Simulation summary

## one Cu adatom on Cu(111) with substitutional Mo at x = 0.25 in the first atomic layer
transition-state theory on PBEsol results
remark: not checked against measurements; the added element's arrangement is assumed
surface-diffusion hop rate per path, lowest-barrier direction, 25 °C: 7e+08 s⁻¹
surface-diffusion hop rate per path, lowest-barrier direction, 100 °C: 3.6e+09 s⁻¹
surface-diffusion hop rate per path, lowest-barrier direction, 250 °C: 2.3e+10 s⁻¹
surface-diffusion hop rate per path, lowest-barrier direction, 400 °C: 6.6e+10 s⁻¹

## single Cu adatom on the Ru(0001) surface alloy with 25 at.% Si in the outermost layer
transition-state theory on r2SCAN+rVV10 with PBEsol's prefactor results
remark: not checked against measurements; the slab's magnetism may be an artefact; the added element's arrangement is assumed; only a scale, as the barrier is under 3 kT
surface-diffusion hop rate per path, lowest-barrier direction, 400 °C: 1.1e+11 s⁻¹